First-principles data

4H-SiC (P63mc) with Sb on 2.78% of the Si sites (1.3×10²¹ cm⁻³), periodic array of neutral dopants, site beside 4 C (quasi-cubic), at the undoped r2SCAN lattice, site symmetry 3m, no spin-orbit coupling; DFT-r2SCAN (remark: not checked against measurements; another form is close in energy, and other methods may prefer it); Fermi energy EF above the conduction-band minimum (CBM) 0.379 eV
reaction Rh(Cp)* + H* → Rh* + CpH* on Al/Rh-terminated RhAl(110); RPBE//rev-vdW-DF2 (remark: the saddle has no imaginary mode on a rigid slab; the saddle is only one stage's, and another may be higher; DFT didn't follow the whole path); ETS − EIS, with the reactants adsorbed separately as the initial state 1.95 eV